Crystal & Space group & Case & Theory & Remark & Result \\
\hline
rock-salt scandium(III) nitride(110) surface & Fm-3m, No. 225 & t_film = 7.9 Å & revPBE & - & D(E) averaged from about 0.2 eV below to about 0.2 eV above E_F 0.116 states/eV per atom \\
SrHfRu4Si4(010) surface & C2/m, No. 12 & t_film = 8.3 Å & optB88-vdW & - & D(E) averaged from about 0.2 eV below to about 0.2 eV above E_F 0.697 states/eV per atom \\
TiVO4(100) surface & Cmmm, No. 65 & t_film = 6.5 Å & AM05 & - & D(E) averaged from about 0.2 eV below to about 0.2 eV above E_F 0.240 states/eV per atom; near-E_F spin polarization 94.97 %; maximum site-projected spin moment 0.954 Bohr magnetons \\
V3B2 & P4/mbm, No. 127 & - & DFT (LDA) & - & D(E) averaged from about 0.2 eV below to about 0.2 eV above E_F 0.363 states/eV per atom \\
AgIn(100) surface & C2/m, No. 12 & t_film = 7.2 Å & DFT-PBE & doubtful & D(E) averaged from about 0.2 eV below to about 0.2 eV above E_F 0.477 states/eV per atom \\
AlB2-type lutetium diboride(11-20) surface & - & t_film = 8.0 Å & DFT-PBEsol & doubtful & D(E) averaged from about 0.2 eV below to about 0.2 eV above E_F 0.358 states/eV per atom \\
CoCu & P-6m2, No. 187 & - & vdW-DF-cx & - & D(E) averaged from about 0.2 eV below to about 0.2 eV above E_F 1.098 states/eV per atom; mean Fermi velocity ⟨v_F⟩ 2.973 10⁵ m/s; near-E_F spin polarization -68.32 %; maximum site-projected spin moment 1.616 Bohr magnetons \\
LaCd & - & (110) film, about 11 Å thick, with Hg for the outermost Cd & AM05 & - & D(E) averaged from about 0.2 eV below to about 0.2 eV above E_F 1.041 states/eV per atom \\
CoGa2(001) surface & P4/mmm, No. 123 & t_film = 5.7 Å & DFT-PBE & - & D(E) averaged from about 0.2 eV below to about 0.2 eV above E_F 0.759 states/eV per atom \\
AlB2-type ThAl2 & - & - & BLYP & - & D(E) averaged from about 0.2 eV below to about 0.2 eV above E_F 0.253 states/eV per atom; mean Fermi velocity ⟨v_F⟩ 4.011 10⁵ m/s \\
IrCo2(100) surface & Immm, No. 71 & t_film = 3.9 Å & revPBE & doubtful & D(E) averaged from about 0.2 eV below to about 0.2 eV above E_F 2.472 states/eV per atom \\
CoPd & - & (11-20) film, about 8 Å thick, with Pt for the outermost Pd & DFT-PBE & - & D(E) averaged from about 0.2 eV below to about 0.2 eV above E_F 1.251 states/eV per atom; near-E_F spin polarization -82.27 %; maximum site-projected spin moment 1.998 Bohr magnetons \\
elemental tantalum(111) surface & Im-3m, No. 229 & t_film = 4.7 Å & DFT-PBEsol & - & D(E) averaged from about 0.2 eV below to about 0.2 eV above E_F 0.976 states/eV per atom \\
lithium nickel dioxide & C2/m, No. 12 & - & DFT-PBEsol & - & D(E) averaged from about 0.2 eV below to about 0.2 eV above E_F 0.361 states/eV per atom; mean Fermi velocity ⟨v_F⟩ 1.542 10⁵ m/s; near-E_F spin polarization 99.11 %; maximum site-projected spin moment 0.709 Bohr magnetons \\
MoPt & Pmma & (100) surface, 11.3 Å film & DFT-PBEsol & - & D(E) averaged from about 0.2 eV below to about 0.2 eV above E_F 0.992 states/eV per atom \\
CuZn(11-20) surface & R-3m, No. 166 & t_film = 3.9 Å & PBE+D3 & - & D(E) averaged from about 0.2 eV below to about 0.2 eV above E_F 0.446 states/eV per atom \\
rock-salt nickel monohydride(001) surface & - & t_film = 11.2 Å & BLYP & doubtful & D(E) averaged from about 0.2 eV below to about 0.2 eV above E_F 0.516 states/eV per atom \\
TaMo(100) surface & Cmmm, No. 65 & t_film = 6.4 Å & DFT-PBEsol & - & D(E) averaged from about 0.2 eV below to about 0.2 eV above E_F 1.753 states/eV per atom \\
ordered W0.5Mo0.5(100) surface & Cmmm, No. 65 & t_film = 9.5 Å & DFT-PBE & - & D(E) averaged from about 0.2 eV below to about 0.2 eV above E_F 1.037 states/eV per atom \\
Sn2Si3CGe4(010) surface & Imm2, No. 44 & t_film = 6.0 Å & DFT-PBEsol & - & D(E) averaged from about 0.2 eV below to about 0.2 eV above E_F 0.405 states/eV per atom \\
B27 titanium monosilicide(001) surface & - & t_film = 9.9 Å & rev-vdW-DF2 & - & D(E) averaged from about 0.2 eV below to about 0.2 eV above E_F 0.862 states/eV per atom \\
WTiO4(100) surface & I-4m2, No. 119 & t_film = 7.9 Å & DFT-PBE & - & D(E) averaged from about 0.2 eV below to about 0.2 eV above E_F 0.146 states/eV per atom \\
HfZrTi2N4 & I4/mmm & - & DFT-PBEsol & - & D(E) averaged from about 0.2 eV below to about 0.2 eV above E_F 0.396 states/eV per atom \\
L12 LaSn3 & Pm-3m & - & DFT-PBE & - & D(E) averaged from about 0.2 eV below to about 0.2 eV above E_F 0.619 states/eV per atom \\
HfTiGe2Si2 & F222 & (110) surface, 8.6 Å film & DFT (LDA) & - & D(E) averaged from about 0.2 eV below to about 0.2 eV above E_F 0.540 states/eV per atom \\
merenskyite (palladium ditelluride) & - & - & DFT-r2SCAN & - & D(E) averaged from about 0.2 eV below to about 0.2 eV above E_F 0.471 states/eV per atom \\
CoCu2(11-20) surface & P-3m1, No. 164 & t_film = 6.2 Å & PW91 & - & D(E) averaged from about 0.2 eV below to about 0.2 eV above E_F 0.879 states/eV per atom; near-E_F spin polarization -62.98 %; maximum site-projected spin moment 1.717 Bohr magnetons \\
1T-nickel ditelluride(10-11) surface & - & t_film = 11.1 Å & DFT-PBEsol & - & D(E) averaged from about 0.2 eV below to about 0.2 eV above E_F 0.518 states/eV per atom \\
Rh3Te4(110) surface & C2/m, No. 12 & t_film = 7.6 Å & DFT-PBE & - & D(E) averaged from about 0.2 eV below to about 0.2 eV above E_F 0.604 states/eV per atom \\
HfSe(11-20) surface & P-6m2, No. 187 & t_film = 8.7 Å & rSCAN & - & D(E) averaged from about 0.2 eV below to about 0.2 eV above E_F 0.506 states/eV per atom \\
NbWMoSi6(100) surface & Fmm2, No. 42 & t_film = 6.8 Å & DFT-PBEsol & - & D(E) averaged from about 0.2 eV below to about 0.2 eV above E_F 0.782 states/eV per atom \\
ordered Ta0.5Nb0.5C(110) surface & P4/mmm, No. 123 & t_film = 6.7 Å & DFT (LDA) & - & D(E) averaged from about 0.2 eV below to about 0.2 eV above E_F 0.406 states/eV per atom \\